compound  case  functional  remark  C_Q (e²qQ/h) of ⁶⁷Zn [MHz]  quadrupole asymmetry parameter η
InGaZnO₄ (amorphous, low density, 5.53 g/cm³)  Zn atom (bonded to 4 O; 3.53 Å from the defect) at an O vacancy holding two H (charge 0; as two H on metals; the missing O was bonded to 2 In and 1 Zn; nearest metals In at 2.0 Å, Zn at 2.1 Å, In at 2.1 Å, Zn at 3.6 Å and Zn at 3.6 Å)  r²SCAN  such values missed their lab check; a learned potential made the glass  35.8  0.46